Computed values

| formula | case | method | length of the newly formed Mg-Ga bond in the product [angstrom] | length of the newly formed C-As bond in the product [angstrom] |
|---|---|---|---|---|
| GaAs(110) clean surface | reaction Mg(C5H5)2(g) → MgC5H5* + C5H5* (dissociative adsorption; MgC5H5 goes to the Ga atom and C5H5 to the As atom) at two top atoms that face each other across a trough (bare Ga and bare As), in-plane supercell area 1.35 nm² | r2SCAN+rVV10 | 2.65 | 2.01 |